Crystal	Symmetry	System	Functional	Result
NiSbZr	Cmcm	-	PBEsol+DMFT	largest lasting magnetic moment of any d shell in the paramagnetic regime 0.049 μ_B; instantaneous d-shell moment (maximum over sites) 1.038 μ_B; quasiparticle mass enhancement 1.089
AgIrNi$_4$	P3m1	-	PBEsol+DMFT	largest lasting magnetic moment of any d shell in the paramagnetic regime 0.412 μ_B; instantaneous d-shell moment (maximum over sites) 1.048 μ_B; quasiparticle mass enhancement 2.357
AlMn$_2$	P$\bar{6}$2m	-	PBEsol+DMFT	largest lasting magnetic moment of any d shell in the paramagnetic regime 1.763 μ_B; instantaneous d-shell moment (maximum over sites) 2.594 μ_B; quasiparticle mass enhancement 3.797
NbGeO4	Cmmm	+2% biaxial strain in the (001) plane, other dimensions held	PBEsol+DMFT	largest lasting magnetic moment of any d shell in the paramagnetic regime 0.180 μ_B; instantaneous d-shell moment (maximum over sites) 1.431 μ_B; quasiparticle mass enhancement 1.162
CoCu	P$\bar{3}$m1	-	PBEsol+DMFT	largest lasting magnetic moment of any d shell in the paramagnetic regime 0.755 μ_B; instantaneous d-shell moment (maximum over sites) 1.603 μ_B; quasiparticle mass enhancement 2.080
Co$_2$Cr$_2$Fe$_3$	Cm	-	PBEsol+DMFT	largest lasting magnetic moment of any d shell in the paramagnetic regime 1.320 μ_B; instantaneous d-shell moment (maximum over sites) 2.139 μ_B; quasiparticle mass enhancement 2.652
Ba$_2$MnNPt	P4/mmm	at a pressure of 4 GPa	PBEsol+DMFT	largest lasting magnetic moment of any d shell in the paramagnetic regime 4.101 μ_B; instantaneous d-shell moment (maximum over sites) 4.197 μ_B
Fe$_5$Pd$_4$Pt	Cmmm	-	PBEsol+DMFT	largest lasting magnetic moment of any d shell in the paramagnetic regime 2.705 μ_B; instantaneous d-shell moment (maximum over sites) 2.870 μ_B